* V3SiC (Pnma, orthorhombic), neutral point defect Vac_C, 40-atom host supercell, chemical potentials taken from the elemental phases: PET-OMat-S (machine-learned potential) formation energy 1.76 eV
* ordered In0.875Ga0.125Se0.875S0.125 (Pm, monoclinic), neutral point defect V_In (site 2 of 7), 32-atom host supercell, chemical potentials taken from the elemental phases: LDA formation energy 2.50 eV
* W3Mo3RuIr (R3, rhombohedral), neutral point defect Ru_Ir, 32-atom host supercell, chemical potentials taken from the elemental phases: AM05 (remark: doubtful: it includes the strain energy of another functional's geometry) formation energy 0.57 eV
* Cs2CaSe2 (C2/c, monoclinic), neutral point defect V_Cs, 30-atom host supercell, chemical potentials taken from the elemental phases: PBEsol formation energy 2.96 eV
* Ca2ZrPbO6 (R3, rhombohedral), neutral point defect Pb_Ca (site 1 of 2), 40-atom host supercell, chemical potentials taken from the elemental phases: vdW-DF-C09 (remark: doubtful: it includes the strain energy of another functional's geometry) formation energy 4.76 eV
* KLi6IrO6 (R-3m), neutral Ir-on-Li antisite, 28-atom cell, from the pure elements: r2SCAN+D3(BJ)-ATM (remark: doubtful: it includes the strain energy of another functional's geometry) formation energy 5.05 eV
* Sr2Pd4GeAs3 (P-4m2, tetragonal), neutral point defect V_Pd (site 1 of 3), 30-atom host supercell, chemical potentials taken from the elemental phases: LDA (remark: doubtful: it includes the strain energy of another functional's geometry) formation energy 1.24 eV
* Ir5Ge7 (I4mm, tetragonal), neutral point defect Ge_Ir (10-fold site), supercell of 36 atoms, under germanium-rich conditions: r2SCAN+rVV10 formation energy 0.75 eV
* AgCu6 (R-3, rhombohedral), neutral point defect V_Cu, supercell of 28 atoms, under copper-rich conditions: HSE06 (remark: doubtful: it includes the strain energy of another functional's geometry) formation energy 0.91 eV
* Hf4SSe7 (P3m1), neutral Se vacancy (site 4 of 7), 36-atom cell, from the pure elements: rev-vdW-DF2 (remark: doubtful) formation energy 3.62 eV
* Sr2Rh4PdSb3 (P-4m2, tetragonal), neutral point defect V_Sr, 30-atom host supercell, chemical potentials taken from the elemental phases: r2SCAN formation energy 3.61 eV
* VS (P-6m2), neutral B interstitial, 36-atom cell, S-rich: r2SCAN-L (remark: doubtful: it includes the strain energy of another functional's geometry) formation energy 4.19 eV
* ScPtZn (Cmcm), neutral B interstitial, 36-atom cell, from the pure elements: r2SCAN+D3(BJ)-ATM formation energy 1.52 eV
* ordered TiMnRhGa0.5Al0.5 (P-4m2, tetragonal), neutral point defect Al_Ga, 32-atom host supercell, chemical potentials taken from the elemental phases: PBEsol formation energy -0.32 eV
* BaMg4In8 (C2/m, monoclinic), neutral point defect Mg_i, 26-atom host supercell, chemical potentials taken from the elemental phases: r2SCAN (remark: doubtful) formation energy 0.90 eV
* MnGa2S3Te (P1, triclinic), neutral point defect Ga_Te, 35-atom host supercell, chemical potentials taken from the elemental phases: PBEsol formation energy 1.63 eV
* YZn2Al2 (I4/mmm, tetragonal), neutral point defect Y_Al, 25-atom host supercell, chemical potentials taken from the elemental phases: LDA (remark: doubtful: it includes the strain energy of another functional's geometry) formation energy 1.58 eV
* In4Al3P6As (P1), neutral As-on-P antisite (site 3 of 6), 28-atom cell, from the pure elements: SCAN (remark: doubtful: it includes the strain energy of another functional's geometry) formation energy 0.18 eV
* Ti6Ga2C (P-62m), neutral H interstitial, 27-atom cell, from the pure elements: r2SCAN formation energy -0.68 eV
* Sn5Ge4Si7 (Pm), neutral Sn vacancy (next to 1 Ge, 2 Si and 1 Sn), 32-atom cell, from the pure elements: WC (remark: doubtful: it includes the strain energy of another functional's geometry) formation energy 0.63 eV
* Sc2HfRu3 (P4/mmm), neutral Sc-on-Hf antisite, 24-atom cell, from the pure elements: HSE06 (remark: doubtful: it includes the strain energy of another functional's geometry) formation energy 0.80 eV
* Ga3Al2N2P3 (I-4m2), neutral Li interstitial, 50-atom cell, from the pure elements: PBEsol formation energy -0.64 eV
* Cu3TeS3F (R3m, rhombohedral), neutral point defect Cu_i, 32-atom host supercell, chemical potentials taken from the elemental phases: r2SCAN (remark: doubtful: it includes the strain energy of another functional's geometry) formation energy 1.08 eV
* Y4Ir4Ga (C2/m, monoclinic), neutral point defect V_Y (6-fold site), 27-atom host supercell, chemical potentials taken from the elemental phases: r2SCAN formation energy 4.00 eV